Task: estimate the PBEsol result for interstitial chromium in cobalt disilicide (Fm-3m) (remark: not checked against measurements).
Answer: relative formation energy of Cr (most stable site = 0) under extreme Co-rich conditions, at which a native defect forms at no energy cost 0.00 eV, relative formation energy of Cr (most stable site = 0) under extreme Si-rich conditions, at which a native defect forms at no energy cost 0.00 eV and ΔEf relative to the most stable Cr site (midpoint chemical potentials) 0.00 eV

Q: What does r2SCAN give for a chromium-on-silicon substitution in nickel monosilicide (Pnma) (remark: not checked against measurements)?
A: The relative formation energy of Cr (most stable site = 0) under extreme Ni-rich conditions, at which a native defect forms at no energy cost is 0.00 eV, the relative formation energy of Cr (most stable site = 0) under extreme Si-rich conditions, at which a native defect forms at no energy cost is 3.29 eV and the ΔEf relative to the most stable Cr site (midpoint chemical potentials) is 1.19 eV.

Task: estimate the PBEsol result for a chromium-on-nickel substitution in nickel monoaluminide (Pm-3m) (remark: not checked against measurements).
Answer: relative formation energy of Cr (most stable site = 0) under extreme Ni-rich conditions, at which a native defect forms at no energy cost 1.13 eV, relative formation energy of Cr (most stable site = 0) under extreme Al-rich conditions, at which a native defect forms at no energy cost 0.00 eV and ΔEf relative to the most stable Cr site (midpoint chemical potentials) 0.14 eV

Q: What does r2SCAN give for a chromium-on-copper substitution in copper dialuminide (I4/mcm) (remark: not checked against measurements; it's magnetic in only some functionals)?
A: The relative formation energy of Cr (most stable site = 0) under extreme Cu-rich conditions, at which a native defect forms at no energy cost is 1.00 eV, the relative formation energy of Cr (most stable site = 0) under extreme Al-rich conditions, at which a native defect forms at no energy cost is 0.00 eV and the ΔEf relative to the most stable Cr site (midpoint chemical potentials) is 0.33 eV.